Computed values

compound, symmetry, functional, result
orthorhombic Ag3BSe4, No. 31, DFT-r2SCAN, main component Vzz of the EFG tensor at B 0.26 ×10²¹ V/m²; η of the EFG at B 0.13; abs(CQ) for B 0.251 MHz; maximum boron nuclear quadrupole resonance (NQR) frequency 0.126 MHz
La6Rh2PtN, R3, DFT-r2SCAN, E_f -0.8 eV per atom